Crystal  Symmetry  System  Theory  Remark  Result
Al2 Cs2 P2 S1 (010) surface  C2/m, No. 12  film thickness 5.9 Å  DFT-PBEsol  -  surface energy 0.51 J/m2
B7 C1 Sc4  P6/mmm, No. 191  widely separated impurity pair  HISS  -  density of states within about 0.4 eV of the Fermi level 0.208 states/eV per atom
Al1 Ga2 In1 Sb4  P-4m2, No. 115  Zn dopant on an In site, substitution level 1/4  DFT-PBEsol  -  calculated gap between filled and empty levels 0.000 eV
Pt1 S1 Se1  Cm, No. 8  free-standing 2D crystal, layer count 2  rVV10  doubtful  ionization energy 5.52 eV
F2 Tl1 V1  R-3m, No. 166  -  DFT-PBEsol  doubtful  mean Fermi velocity 7.944 10⁵ m/s
C1 Cu1 Nb2 S2  P3m1, No. 156  neutral Cu antisite on the S site (6-fold site), 24-atom supercell, elemental reference states  DFT (r2SCAN)  -  formation energy 3.09 eV
Ta3WCu4Al4  Cm  -  DFT-PBEsol  -  bulk modulus 191 GPa
Mo1 Ni1 Ru1 (010) surface  P21/m, No. 11  film thickness 4.2 Å  DFT (r2SCAN)  -  surface energy 2.52 J/m2
As2 Ba4 Cl1 I1  P2/m, No. 10  Br dopant on a Cl site, substitution level 1/4  DFT-PBEsol  -  substitution energy 0.16 eV
Ca1 Cu1 In2 (010) surface  Cmcm, No. 63  film thickness 16.0 Å  DFT-PBEsol  -  density of states within about 0.2 eV of the Fermi level 0.348 states/eV per atom
NiAgCu2  R-3m  -  DFT-PBEsol  without LO-TO splitting  highest zone-center phonon frequency 276 cm-1
HfSnTe4  P3m1  Bi substituting for Te (site 3 of 4), 1 in 16  r²SCAN+D3(BJ)  -  substitution energy 1.86 eV